First-principles data

DFT (r2SCAN) run on Ag8ScAl7O16 (space group P1) finished: rigidity modulus = 28 GPa, elastic modulus (E) = 77 GPa
r²SCAN+U run on AgTaWO6 (space group Ima2) finished: rigidity modulus = 52 GPa, elastic modulus (E) = 135 GPa